| Compound | Space group | Method | Result |
|---|---|---|---|
| La2Ni9Si | Cmmm, No. 65 | r²SCAN | mean Bader charge (La) 1.43 e; mean Bader charge (Ni) -0.32 e; mean Bader charge (Si) -0.01 e |
| BaPd2F8 | C2/m, No. 12 | r²SCAN | mean Bader charge (Ba) 1.79 e; mean Bader charge (Pd) 1.61 e; mean Bader charge (F) -0.63 e |
| C8H30N4O12P4 | P-1 | r²SCAN+rVV10 | mean Bader charge (C) -0.14 e; mean Bader charge (H) 0.31 e; mean Bader charge (P) 3.63 e; mean Bader charge (O) -1.51 e; mean Bader charge (N) -1.17 e |
| CaZn4 | I4/mmm | r²SCAN | mean Bader charge (Ca) 1.40 e; mean Bader charge (Zn) -0.35 e |
| YMg6Ag6 | Immm, No. 71 | r²SCAN | mean Bader charge (Y) 1.51 e; mean Bader charge (Mg) 1.29 e; mean Bader charge (Ag) -1.54 e |
| Rh3Pt2Cu | C2/m, No. 12 | r²SCAN | mean Bader charge (Rh) 0.06 e; mean Bader charge (Pt) -0.28 e; mean Bader charge (Cu) 0.37 e |
| Tl5Zr2F13 | C2/m | r²SCAN | mean Bader charge (Tl) 0.89 e; mean Bader charge (Zr) 2.87 e; mean Bader charge (F) -0.79 e |
| Li2PtAu5 | I4/mmm, No. 139 | r²SCAN | mean Bader charge (Li) 0.88 e; mean Bader charge (Pt) -0.44 e; mean Bader charge (Au) -0.26 e |
| Ta3In | P4/mmm, No. 123 | r²SCAN | mean Bader charge (Ta) 0.20 e; mean Bader charge (In) -0.60 e |
| LiTl2CuS2 | Ibam | r²SCAN+rVV10 | mean Bader charge (Li) 0.87 e; mean Bader charge (Tl) 0.52 e; mean Bader charge (Cu) 0.44 e; mean Bader charge (S) -1.18 e |
| VPd3Au12 | P4/mmm, No. 123 | r²SCAN | mean Bader charge (V) 1.26 e; mean Bader charge (Pd) 0.06 e; mean Bader charge (Au) -0.12 e |
| Ti7In5 | C2/m, No. 12 | r²SCAN | mean Bader charge (Ti) 0.64 e; mean Bader charge (In) -0.90 e |
| Cu2MgSnSe4 | P-42m | r²SCAN | mean Bader charge (Cu) 0.43 e; mean Bader charge (Mg) 1.64 e; mean Bader charge (Sn) 1.22 e; mean Bader charge (Se) -0.93 e |
| Pb5Bi2S8 | P-3m1, No. 164 | r²SCAN+rVV10 | mean Bader charge (Pb) 1.05 e; mean Bader charge (Bi) 1.33 e; mean Bader charge (S) -0.99 e |
| YCuZn | P-62m | r²SCAN | mean Bader charge (Y) 1.60 e; mean Bader charge (Cu) -1.11 e; mean Bader charge (Zn) -0.49 e |
| Cs2CrBr2Cl2 | Cmce, No. 64 | r²SCAN+U+rVV10 | mean Bader charge (Cs) 0.85 e; mean Bader charge (Cr) 1.33 e; mean Bader charge (Br) -0.74 e; mean Bader charge (Cl) -0.77 e |
| YScMgRu | P4mm, No. 99 | r²SCAN | mean Bader charge (Y) 1.34 e; mean Bader charge (Sc) 1.36 e; mean Bader charge (Mg) -0.23 e; mean Bader charge (Ru) -2.47 e |
| U2NpO6 | P-3m1, No. 164 | r²SCAN+U | mean Bader charge (U) 2.64 e; mean Bader charge (Np) 2.56 e; mean Bader charge (O) -1.31 e |
| Sr2YPt4In3 | P-4m2 | r²SCAN | mean Bader charge (Sr) 1.44 e; mean Bader charge (Y) 1.66 e; mean Bader charge (Pt) -1.41 e; mean Bader charge (In) 0.37 e |
| Rb3ThNp3Se8 | C2/m, No. 12 | r²SCAN+rVV10 | mean Bader charge (Rb) 0.81 e; mean Bader charge (Th) 2.22 e; mean Bader charge (Np) 1.80 e; mean Bader charge (Se) -1.25 e |
| CsTl2CuBr5 | I422, No. 97 | r²SCAN+U+rVV10 | mean Bader charge (Cs) 0.84 e; mean Bader charge (Tl) 0.72 e; mean Bader charge (Cu) 0.73 e; mean Bader charge (Br) -0.60 e |
| PuBr3-type neodymium(III) bromide | - | r²SCAN+rVV10 | mean Bader charge (Nd) 2.03 e; mean Bader charge (Br) -0.68 e |
| CoIr5 | Amm2 | r²SCAN | mean Bader charge (Co) 0.56 e; mean Bader charge (Ir) -0.11 e |
| LaIr2Ge2 | P4/nmm, No. 129 | r²SCAN | mean Bader charge (La) 1.64 e; mean Bader charge (Ir) -1.09 e; mean Bader charge (Ge) 0.27 e |